Calculated properties

Formula & Case & Theory & Remark & ²H quadrupole coupling constant C_Q [MHz] & Asymmetry parameter of the nuclear quadrupole interaction \\
\hline
amorphous In-Ga-Zn oxide (In:Ga:Zn = 2:1:3) & H atom (of a hydroxyl; nearest O at 0.980 and 2.34 Å; its O has Zn at 2.00 Å (which has 4 O), In at 2.14 Å (5 O), In at 2.15 Å (5 O); H at 1.58 Å) at an O vacancy with two H 3.6 and 3.9 Å away (charge +2; as one H on metal and a hydroxyl; the missing O was bonded to 1 In and 3 Zn; the metals nearest to the vacant site are Zn at 1.7 Å, Zn at 2.2 Å, Zn at 2.2 Å, In at 2.5 Å and Zn at 3.0 Å) & LAK on r2SCAN geometries & such values missed their lab check, which had only other elements; a learned potential made the glass & 0.247 & 0.05 \\
amorphous In2O3 & H atom (neighbours In at 1.83 Å (which has 5 O), In at 1.96 Å (5 O); nearest O at 2.52 and 2.53 Å) at an O vacancy with one H 3.3 Å away (charge -1; as H on metal; the missing O was bonded to 3 In; the metals nearest to the vacant site are In at 1.4 Å, In at 1.9 Å, In at 2.3 Å, In at 3.1 Å and In at 3.8 Å) & LAK on r2SCAN geometries & such values missed their lab check, which had only other elements; a learned potential made the glass; metals trap two of the electrons, and in HSE06 such forms are almost never as stable as charge +1 & 0.066 & 0.23 \\
amorphous multicomponent oxide with In, Ga and Zn cations in a mole ratio of 1:4:1 & H atom (of a hydroxyl; nearest O at 0.970 and 2.35 Å; its O has Ga at 1.89 Å (which has 4 O), In at 2.35 Å (6 O), Zn at 2.38 Å (5 O)) at interstitial H (charge +1; as a hydroxyl; nearest metals Ga at 2.4 Å, In at 2.7 Å, Ga at 3.0 Å, Zn at 3.1 Å and Ga at 3.4 Å) & DFT-r2SCAN & such values missed their lab check, which had only other elements; a learned potential made the glass & 0.287 & 0.07 \\
amorphous InGaO_x (In/Ga = 1/2) & H atom (neighbours Ga at 1.52 Å (which has 3 O); nearest O at 2.35 and 2.57 Å) at an O vacancy holding one H (charge -1; as H on metal; the missing O was bonded to 3 Ga; nearest metals Ga at 2.0 Å, Ga at 2.0 Å, Ga at 2.6 Å, In at 3.2 Å and Ga at 3.3 Å) & HSE06 on r2SCAN geometries & such values missed their lab check, which had only other elements; a learned potential made the glass; metals trap two of the electrons, and in HSE06 such forms are almost never as stable as charge +1 & 0.087 & 0.08 \\
amorphous InZnO_x (In/Zn = 1/1) & H atom (of a hydroxyl; nearest O at 0.985 and 1.91 Å; its O has In at 2.17 Å (which has 5 O), Zn at 2.18 Å (5 O), In at 2.36 Å (5 O)) at interstitial H (charge -1; as a hydroxyl; nearest metals Zn at 2.5 Å, Zn at 2.5 Å, In at 2.6 Å, In at 2.9 Å and In at 3.1 Å) & DFT-r2SCAN & such values missed their lab check, which had only other elements; a learned potential made the glass; it may ionize in a larger cell; metals trap two of the electrons, and in HSE06 such forms are almost never as stable as charge +1; includes a lasting rearrangement of the glass & 0.239 & 0.03 \\
amorphous GaZnO_x (Ga/Zn = 2/1) & H atom (of a hydroxyl; nearest O at 1.005 and 1.60 Å; its O has Ga at 1.86 Å (which has 3 O), Zn at 2.05 Å (4 O)) at an O vacancy holding two H (charge +2; as one H on metal and a hydroxyl; the missing O was bonded to 2 Ga and 2 Zn; nearest metals Ga at 1.7 Å, Ga at 2.3 Å, Zn at 2.4 Å, Zn at 2.5 Å and Ga at 3.5 Å) & DFT-r2SCAN & such values missed their lab check, which had only other elements; a learned potential made the glass & 0.179 & 0.12 \\